With PBEsol, we obtain for InAl2NP2 in I-4m2 a transverse speed of sound in a polycrystal of 3.384 km/s and an elastic Debye temperature of 432.6 K.

Calculations on ordered Mg0.5Hg0.5O in R-3m (+2.4% uniaxial strain along [0001], other dimensions held) with PBEsol yield an energy relative to the unstrained cell of 9.436 meV/atom and a uniaxial stress, positive in tension of 9.389 GPa.

With PBEsol, we obtain for Ca3S2Te in P-3m1 (-2.25% biaxial strain in the (0001) plane) (remark: without LO-TO splitting) a top optical phonon of 302 cm-1.

Calculations on Al4AsS3 in I4/mmm with SevenNet-0 (machine-learned potential) (remark: without LO-TO splitting) yield a top optical phonon of 244 cm-1.

With PBEsol, we obtain for Ir2Nb3Ti3 in R32 an elastic constant C44 of 100.3 GPa, a Poisson's ratio (Hill average) of 0.325, a longitudinal speed of sound in a polycrystal of 5.563 km/s, a transverse speed of sound in a polycrystal of 2.833 km/s and an elastic Debye temperature of 375.9 K.

Calculations on AuPt5 in P-62m with r2SCAN yield a density of states within about 0.2 eV of the Fermi level of 1.643 states/eV per atom, a Drude plasma energy (mean over directions) of 5.688 eV, a Drude plasma energy (along c) of 5.169 eV, a resistivity times mean free path, ρλ (mean over directions) of 5.905 10⁻¹⁶ Ω m², a resistivity times mean free path, ρλ (in the basal plane) of 5.531 10⁻¹⁶ Ω m² and a resistivity times mean free path, ρλ (along c) of 6.827 10⁻¹⁶ Ω m².

Calculations on Cu2SbPS8 in C2 with rVV10 yield a hole mass (harmonic mean over directions) of 1.262 m_e, a shear modulus (Hill average) of 7.20 GPa, a Young's modulus (Hill average) of 19.29 GPa, a highest zone-centre vibration of the computed cell of 558.6 cm⁻¹, an energy of mixing from CuPS4 and CuSbS4 in the P-1 structure of -1.539 meV/atom and a Poisson's ratio (Hill average) of 0.340.

Calculations on Fe4HfMg in F-43m with r2SCAN yield an energy of formation of -0.03 eV/atom.

Calculations on Al2ZnZr in P4/mmm with SCAN (remark: doubtful) yield a mean Fermi velocity of 8.382 10⁵ m/s.

Calculations on ordered K1.5Rb0.5GeAs2 in Cm with PBEsol yield a bulk modulus of 21 GPa.

With PBEsol, we obtain for SnIn2ZnO6 in R-3 an elastic constant C13 of 77.00 GPa, an elastic constant C33 of 189.5 GPa, an elastic constant C44 of 51.01 GPa, a Poisson's ratio (Hill average) of 0.316, a longitudinal speed of sound in a polycrystal of 5.575 km/s and a transverse speed of sound in a polycrystal of 2.894 km/s.

With r2SCAN, we obtain for IrLa in R-3m a theoretical band gap of 0.00 eV.

With r2SCAN, we obtain for SnMgPAs in Cc an energy of formation of -0.42 eV/atom.

With LDA, we obtain for Ti2In in P63/mmc a density of states within about 0.2 eV of the Fermi level of 1.308 states/eV per atom.

Calculations on Ti2CP in P6_3/mmc with PBEsol yield a phonon-limited resistivity at 300 K of 35.6 μΩ cm.

With LDA, we obtain for LuYSi2O7 in C2 a mean electron mass of 0.50 m_e.